Simulation summary

gas-phase protolysis Ir(EtCp)(chd) + HCl → Ir(chd)Cl + EtCpH, EtCpH: 1-ethylcyclopentadiene, chd: 1,3-cyclohexadiene | transition-state theory with Eckart tunneling on ωB97M-V//ωB97X-D3(BJ) (remark: this method missed its lab check on rates) | log10 of the reaction efficiency k/k_coll at 100 °C in the high-pressure limit: -20.7 | log10 of the reaction efficiency k/k_coll at 200 °C in the high-pressure limit: -17.3 | log10 of the reaction efficiency k/k_coll at 300 °C in the high-pressure limit: -15.0 | log10 of the reaction efficiency k/k_coll at 400 °C in the high-pressure limit: -13.4